{"formula": "CNC(CH3)NC(ads) → CH3CNC(ads) + CN(ads) on Ru(0001)", "xc": "harmonic transition-state theory on optB88-vdW//rev-vdW-DF2", "remark": "the same calculation in rev-vdW-DF2 missed its lab check on barriers", "log10 of the forward rate constant in s⁻¹ (200 °C)": -2.9, "log10 of the forward rate constant in s⁻¹ (300 °C)": -0.3, "log10 of the forward rate constant in s⁻¹ (400 °C)": 1.6, "log10 of the backward rate constant in s⁻¹ (300 °C, per site at unit coverages)": 3.8}
{"formula": "splitting of chemisorbed HCN into adsorbed CN and a hydrogen adatom on Si-terminated Mo5Si3(110)", "xc": "harmonic transition-state theory on r²SCAN+rVV10//rev-vdW-DF2", "remark": "the same calculation in rev-vdW-DF2 missed its lab check on barriers; a much lower path may exist", "log10 of the forward rate constant in s⁻¹ (200 °C)": 3.0, "log10 of the forward rate constant in s⁻¹ (300 °C)": 4.9, "log10 of the forward rate constant in s⁻¹ (400 °C)": 6.2, "log10 of the backward rate constant in s⁻¹ (300 °C, per site at unit coverages)": 1.9, "log10 of the reaction probability per collision from the gas (300 °C)": 0.0}
{"formula": "elementary step CH3NCH2* + * → CH3NCH* + H* on Ir(111)", "xc": "harmonic transition-state theory on r²SCAN+rVV10//rev-vdW-DF2", "remark": "the same calculation in rev-vdW-DF2 missed its lab check on barriers", "log10 of the forward rate constant in s⁻¹ (200 °C)": 7.0, "log10 of the forward rate constant in s⁻¹ (300 °C)": 8.2, "log10 of the forward rate constant in s⁻¹ (400 °C)": 9.1, "log10 of the backward rate constant in s⁻¹ (300 °C, per site at unit coverages)": 3.6, "log10 of the reaction probability per collision from the gas (300 °C)": 0.0}
{"formula": "reaction between the adsorbates Al(N(CH3)2) and H that leaves one Al adatom and surface-bound HN(CH3)2 on RhAl(110) terminated by aluminum and rhodium", "xc": "harmonic transition-state theory on rev-vdW-DF2", "remark": "this method missed its lab check on barriers; the saddle is only one stage's, and another may be higher; DFT didn't follow the whole path", "log10 of the forward rate constant in s⁻¹ (200 °C, per site at unit coverages)": -0.1, "log10 of the forward rate constant in s⁻¹ (300 °C, per site at unit coverages)": 2.1, "log10 of the forward rate constant in s⁻¹ (400 °C, per site at unit coverages)": 3.6, "log10 of the backward rate constant in s⁻¹ (300 °C, per site at unit coverages)": 10.8}
{"formula": "H loss from cyclo[C(CCH3)CHCHCHCH]* to the surface, giving cyclo[C(CCH3)CCHCHCH]* + H*, on Al/Ni-terminated NiAl(110)", "xc": "harmonic transition-state theory on r²SCAN+rVV10//rev-vdW-DF2", "remark": "the same calculation in rev-vdW-DF2 missed its lab check on barriers", "log10 of the forward rate constant in s⁻¹ (200 °C)": 8.5, "log10 of the forward rate constant in s⁻¹ (300 °C)": 9.3, "log10 of the forward rate constant in s⁻¹ (400 °C)": 9.9, "log10 of the backward rate constant in s⁻¹ (300 °C, per site at unit coverages)": 7.5}
{"formula": "the reaction MoOCl3* → MoOCl2* + Cl* on Si-terminated Mo3Si(110)", "xc": "harmonic transition-state theory on RPBE//rev-vdW-DF2", "log10 of the forward rate constant in s⁻¹ (200 °C)": 13.0, "log10 of the forward rate constant in s⁻¹ (300 °C)": 13.1, "log10 of the forward rate constant in s⁻¹ (400 °C)": 13.1, "log10 of the backward rate constant in s⁻¹ (300 °C, per site at unit coverages)": 8.0, "log10 of the reaction probability per collision from the gas (300 °C)": 0.0}
{"formula": "decomposition H2O* → OH* + H* over Ni-terminated δ-Ni2Si(100), indexed with b < a < c", "xc": "harmonic transition-state theory on optB88-vdW//rev-vdW-DF2", "remark": "the same calculation in rev-vdW-DF2 missed its lab check on barriers", "log10 of the forward rate constant in s⁻¹ (200 °C)": 3.3, "log10 of the forward rate constant in s⁻¹ (300 °C)": 4.8, "log10 of the forward rate constant in s⁻¹ (400 °C)": 5.9, "log10 of the backward rate constant in s⁻¹ (300 °C, per site at unit coverages)": 2.9, "log10 of the reaction probability per collision from the gas (300 °C)": -4.8}
{"formula": "SiHI* → SiH* + I* step on ruthenium/silicon-terminated CsCl-type RuSi(110)", "xc": "harmonic transition-state theory on r²SCAN+rVV10//rev-vdW-DF2", "remark": "the same calculation in rev-vdW-DF2 missed its lab check on barriers; the saddle is mainly another motion than the bond's breaking", "log10 of the forward rate constant in s⁻¹ (200 °C)": 11.9, "log10 of the forward rate constant in s⁻¹ (300 °C)": 12.0, "log10 of the forward rate constant in s⁻¹ (400 °C)": 12.0, "log10 of the backward rate constant in s⁻¹ (300 °C, per site at unit coverages)": 9.0}
{"formula": "reaction Rh(hfac)* + H* → Rh* + Hhfac* on Rh(211)", "case": "Hhfac: hexafluoroacetylacetone (enol), hfac: hexafluoroacetylacetonate", "xc": "harmonic transition-state theory on RPBE//rev-vdW-DF2", "remark": "the saddle is only one stage's, and another may be higher; DFT didn't follow the whole path", "log10 of the forward rate constant in s⁻¹ (200 °C, per site at unit coverages)": 2.8, "log10 of the forward rate constant in s⁻¹ (300 °C, per site at unit coverages)": 4.7, "log10 of the forward rate constant in s⁻¹ (400 °C, per site at unit coverages)": 6.0, "log10 of the backward rate constant in s⁻¹ (300 °C, per site at unit coverages)": 8.0}
{"formula": "reaction Ti(N(CH3)2)2Cl2* → Ti(CH3NCH2)(N(CH3)2)Cl2* + H* on Al-terminated γ-TiAl(110)", "xc": "harmonic transition-state theory on RPBE//rev-vdW-DF2", "log10 of the forward rate constant in s⁻¹ (200 °C)": -0.6, "log10 of the forward rate constant in s⁻¹ (300 °C)": 1.8, "log10 of the forward rate constant in s⁻¹ (400 °C)": 3.6, "log10 of the backward rate constant in s⁻¹ (300 °C, per site at unit coverages)": 3.0, "log10 of the reaction probability per collision from the gas (300 °C)": -16.9}
{"formula": "reaction Ta(NH2)Cp(CO)* → TaCp(CO)* + NH2* on N-terminated ε-TaN(10-11)", "xc": "harmonic transition-state theory on r²SCAN+rVV10//rev-vdW-DF2", "remark": "the same calculation in rev-vdW-DF2 missed its lab check on barriers", "log10 of the forward rate constant in s⁻¹ (200 °C)": 5.1, "log10 of the forward rate constant in s⁻¹ (300 °C)": 6.6, "log10 of the forward rate constant in s⁻¹ (400 °C)": 7.6, "log10 of the backward rate constant in s⁻¹ (300 °C, per site at unit coverages)": 0.3}
{"formula": "H–O bond cleavage in adsorbed OH, leaving H* and O*, on CoSi2(111) with Si termination", "xc": "harmonic transition-state theory on optB88-vdW//rev-vdW-DF2", "remark": "the same calculation in rev-vdW-DF2 missed its lab check on barriers", "log10 of the forward rate constant in s⁻¹ (200 °C)": 3.0, "log10 of the forward rate constant in s⁻¹ (300 °C)": 4.5, "log10 of the forward rate constant in s⁻¹ (400 °C)": 5.6, "log10 of the backward rate constant in s⁻¹ (300 °C, per site at unit coverages)": 6.7}
{"formula": "CHCHCCHCH(ads) → CHCHCCH(ads) + CH(ads) on Mo(110)", "xc": "harmonic transition-state theory on RPBE//rev-vdW-DF2", "log10 of the forward rate constant in s⁻¹ (200 °C)": 7.2, "log10 of the forward rate constant in s⁻¹ (300 °C)": 8.2, "log10 of the forward rate constant in s⁻¹ (400 °C)": 9.0, "log10 of the backward rate constant in s⁻¹ (300 °C, per site at unit coverages)": 1.1}
{"formula": "reaction CoCp(CO)2* + H* → Co(CO)2* + CpH* on Co/Si-terminated CoSi(100)", "xc": "harmonic transition-state theory on RPBE//rev-vdW-DF2", "remark": "only an estimate, as no saddle converged", "log10 of the forward rate constant in s⁻¹ (200 °C, per site at unit coverages)": 2.5, "log10 of the forward rate constant in s⁻¹ (300 °C, per site at unit coverages)": 4.6, "log10 of the forward rate constant in s⁻¹ (400 °C, per site at unit coverages)": 6.1, "log10 of the backward rate constant in s⁻¹ (300 °C, per site at unit coverages)": 1.6}
{"formula": "the reaction TiH(NH2)F* → TiHF* + NH2* on N/Ti-terminated TiN(100)", "xc": "harmonic transition-state theory on r²SCAN+rVV10//rev-vdW-DF2", "remark": "the same calculation in rev-vdW-DF2 missed its lab check on barriers", "log10 of the forward rate constant in s⁻¹ (200 °C)": -4.4, "log10 of the forward rate constant in s⁻¹ (300 °C)": -1.4, "log10 of the forward rate constant in s⁻¹ (400 °C)": 0.7, "log10 of the backward rate constant in s⁻¹ (300 °C, per site at unit coverages)": 10.1}
{"formula": "the reaction cyclo[CH(SiCl)CHCHCHCH]* → (Cp)* + SiCl* on Si-terminated NiSi2(111)", "xc": "harmonic transition-state theory on RPBE//rev-vdW-DF2", "log10 of the forward rate constant in s⁻¹ (200 °C)": 8.1, "log10 of the forward rate constant in s⁻¹ (300 °C)": 9.2, "log10 of the forward rate constant in s⁻¹ (400 °C)": 10.0, "log10 of the backward rate constant in s⁻¹ (300 °C, per site at unit coverages)": 8.2}
{"formula": "reaction Al(hfac)I2* → Al(hfac)I* + I* on Al-terminated θ-CuAl2(001)", "case": "hfac: hexafluoroacetylacetonate", "xc": "harmonic transition-state theory on RPBE//rev-vdW-DF2", "remark": "an adsorbate has partly split; an earlier saddle may be higher", "log10 of the forward rate constant in s⁻¹ (200 °C)": 13.0, "log10 of the forward rate constant in s⁻¹ (300 °C)": 13.0, "log10 of the forward rate constant in s⁻¹ (400 °C)": 12.9}
{"formula": "the reaction C2H2* → 2 CH* on Si-terminated tetragonal MoSi2(112)", "xc": "harmonic transition-state theory on rev-vdW-DF2", "remark": "this method missed its lab check on barriers; the surface itself rearranges", "log10 of the forward rate constant in s⁻¹ (200 °C)": 2.2, "log10 of the forward rate constant in s⁻¹ (300 °C)": 4.1, "log10 of the forward rate constant in s⁻¹ (400 °C)": 5.5, "log10 of the backward rate constant in s⁻¹ (300 °C, per site at unit coverages)": -1.4, "log10 of the reaction probability per collision from the gas (300 °C)": 0.0}
{"formula": "the reaction Ta(CH3O)5* → Ta(CH3O)4* + CH3O* on Si-terminated TaSi2(10-12)", "xc": "harmonic transition-state theory on RPBE//rev-vdW-DF2", "remark": "the reactant is unbound in this method, so this means little", "log10 of the forward rate constant in s⁻¹ (200 °C)": 11.4, "log10 of the forward rate constant in s⁻¹ (300 °C)": 11.5, "log10 of the forward rate constant in s⁻¹ (400 °C)": 11.6}
{"formula": "elementary step CH3CH(CH3)OH* + * → CH3C(CH3)OH* + H* on Co(0001)", "xc": "harmonic transition-state theory on rev-vdW-DF2", "remark": "this method missed its lab check on barriers", "log10 of the forward rate constant in s⁻¹ (200 °C)": 3.8, "log10 of the forward rate constant in s⁻¹ (300 °C)": 5.3, "log10 of the forward rate constant in s⁻¹ (400 °C)": 6.4, "log10 of the backward rate constant in s⁻¹ (300 °C, per site at unit coverages)": 7.2, "log10 of the reaction probability per collision from the gas (300 °C)": -5.4}
{"formula": "surface reaction NH2_ads → NH_ads + H_ads on Al3Sc(111), Al/Sc termination", "xc": "harmonic transition-state theory on RPBE//rev-vdW-DF2", "log10 of the forward rate constant in s⁻¹ (200 °C)": 3.2, "log10 of the forward rate constant in s⁻¹ (300 °C)": 4.9, "log10 of the forward rate constant in s⁻¹ (400 °C)": 6.2, "log10 of the backward rate constant in s⁻¹ (300 °C, per site at unit coverages)": 0.0}
{"formula": "elementary step AlH2Cl* + * → AlH2* + Cl* on W(110)", "xc": "harmonic transition-state theory on optB88-vdW//rev-vdW-DF2", "remark": "the same calculation in rev-vdW-DF2 missed its lab check on barriers; the barrier may be far too high, as the path may not begin at the reactant's lowest pose", "log10 of the forward rate constant in s⁻¹ (200 °C)": 5.2, "log10 of the forward rate constant in s⁻¹ (300 °C)": 6.5, "log10 of the forward rate constant in s⁻¹ (400 °C)": 7.4, "log10 of the backward rate constant in s⁻¹ (300 °C, per site at unit coverages)": 7.2, "log10 of the reaction probability per collision from the gas (300 °C)": 0.0}
{"formula": "the reaction Al(CH3CH(CH2)CH3)Cl* → Al(CH3CH(CH2)CH3)* + Cl* on Al-terminated Al3Ta(110)", "xc": "harmonic transition-state theory on rev-vdW-DF2", "remark": "this method missed its lab check on barriers; no saddle was found on the path", "log10 of the forward rate constant in s⁻¹ (200 °C)": 8.3, "log10 of the forward rate constant in s⁻¹ (300 °C)": 9.2, "log10 of the forward rate constant in s⁻¹ (400 °C)": 9.9}
{"formula": "H atom transfer from adsorbed SiHOH to the Si-terminated (112) surface of tetragonal WSi2, leaving SiOH*", "xc": "harmonic transition-state theory on r²SCAN+rVV10//rev-vdW-DF2", "remark": "the same calculation in rev-vdW-DF2 missed its lab check on barriers; the barrier may be too low, as DFT didn't follow the whole path", "log10 of the forward rate constant in s⁻¹ (200 °C)": 5.8, "log10 of the forward rate constant in s⁻¹ (300 °C)": 7.0, "log10 of the forward rate constant in s⁻¹ (400 °C)": 7.9, "log10 of the backward rate constant in s⁻¹ (300 °C, per site at unit coverages)": 4.7}
{"formula": "splitting of chemisorbed SiHBr2 into adsorbed SiBr2 and a hydrogen adatom on Si-terminated NbSi2(10-12)", "xc": "harmonic transition-state theory on RPBE//rev-vdW-DF2", "log10 of the forward rate constant in s⁻¹ (200 °C)": 10.2, "log10 of the forward rate constant in s⁻¹ (300 °C)": 10.7, "log10 of the forward rate constant in s⁻¹ (400 °C)": 11.1, "log10 of the backward rate constant in s⁻¹ (300 °C, per site at unit coverages)": 8.9}
{"formula": "reaction AlH(dmap)* → Al(dmap)* + H* on Cu(111)", "case": "dmap: 1-dimethylamino-2-propoxide", "xc": "harmonic transition-state theory on optB88-vdW//rev-vdW-DF2", "remark": "the same calculation in rev-vdW-DF2 missed its lab check on barriers", "log10 of the forward rate constant in s⁻¹ (200 °C)": 12.7, "log10 of the forward rate constant in s⁻¹ (300 °C)": 12.8, "log10 of the forward rate constant in s⁻¹ (400 °C)": 12.9, "log10 of the backward rate constant in s⁻¹ (300 °C, per site at unit coverages)": 11.7}
{"formula": "reaction cyclo[C(CH3)CH2CH2CHCH]* → MeCpH* + H* on Sc/Si-terminated ScSi(010) (axes c < a < b)", "case": "MeCpH: 1-methylcyclopentadiene", "xc": "harmonic transition-state theory on rev-vdW-DF2", "remark": "this method missed its lab check on barriers; the program warned about an electronic state; the barrier may be too low, as DFT didn't follow the whole path", "log10 of the forward rate constant in s⁻¹ (200 °C)": 5.9, "log10 of the forward rate constant in s⁻¹ (300 °C)": 7.1, "log10 of the forward rate constant in s⁻¹ (400 °C)": 7.9}
{"formula": "TiI4* → TiI3* + I* on Si-terminated C54-TiSi2(111) with 17.6 Ti/nm² preadsorbed", "case": "A = 1.36 nm²", "xc": "harmonic transition-state theory on RPBE//rev-vdW-DF2", "remark": "an adsorbed state may be short-lived; it may split as it lands; may be too fast, as any rise to the separated fragments isn't counted", "log10 of the forward rate constant in s⁻¹ (200 °C)": 12.4, "log10 of the forward rate constant in s⁻¹ (300 °C)": 12.5, "log10 of the forward rate constant in s⁻¹ (400 °C)": 12.5}
{"formula": "elementary step Al(N(CH3)2)F2* ⟶ AlF2* + N(CH3)2* on Al/Co-terminated CoAl(110)", "xc": "harmonic transition-state theory on RPBE//rev-vdW-DF2", "log10 of the forward rate constant in s⁻¹ (200 °C)": 4.4, "log10 of the forward rate constant in s⁻¹ (300 °C)": 5.8, "log10 of the forward rate constant in s⁻¹ (400 °C)": 6.9, "log10 of the backward rate constant in s⁻¹ (300 °C, per site at unit coverages)": 8.4, "log10 of the reaction probability per collision from the gas (300 °C)": -3.3}
{"formula": "formation of EtCp_ads and H_ads from EtCpH_ads on the Ni(111) slab", "case": "EtCpH: 1-ethylcyclopentadiene", "xc": "harmonic transition-state theory on RPBE//rev-vdW-DF2", "log10 of the forward rate constant in s⁻¹ (200 °C)": 10.4, "log10 of the forward rate constant in s⁻¹ (300 °C)": 10.9, "log10 of the forward rate constant in s⁻¹ (400 °C)": 11.3, "log10 of the backward rate constant in s⁻¹ (300 °C, per site at unit coverages)": 4.4, "log10 of the reaction probability per collision from the gas (300 °C)": -8.0}
{"formula": "the reaction MoCpN* → Mo(Cp)* + N* on Mo/N-terminated β-Mo2N(001)", "xc": "harmonic transition-state theory on optB88-vdW//rev-vdW-DF2", "remark": "the same calculation in rev-vdW-DF2 missed its lab check on barriers", "log10 of the forward rate constant in s⁻¹ (200 °C)": 7.6, "log10 of the forward rate constant in s⁻¹ (300 °C)": 8.6, "log10 of the forward rate constant in s⁻¹ (400 °C)": 9.3, "log10 of the backward rate constant in s⁻¹ (300 °C, per site at unit coverages)": 8.5}
{"formula": "reaction ZrCl2* + H* → ZrCl* + HCl* on Si-terminated ZrSi2(021) (axes c < a < b)", "xc": "harmonic transition-state theory on RPBE//rev-vdW-DF2", "log10 of the forward rate constant in s⁻¹ (200 °C, per site at unit coverages)": -5.9, "log10 of the forward rate constant in s⁻¹ (300 °C, per site at unit coverages)": -2.3, "log10 of the forward rate constant in s⁻¹ (400 °C, per site at unit coverages)": 0.2, "log10 of the backward rate constant in s⁻¹ (300 °C, per site at unit coverages)": 13.1}